DFT results

crystal; case; functional; remark; highest harmonic wavenumber of H [cm-1]; Bader charge of H [e]
an O vacancy holding one H in amorphous InGaZnO4 of low density (4.75 g/cm³); charge +1, with H bonded to In at 1.83 Å, In at 2.16 Å, In at 2.21 Å, and 2.55 Å from the nearest O; r²SCAN; "a learned potential made the glass; this method's wavenumbers just missed their lab check"; 1503; -0.47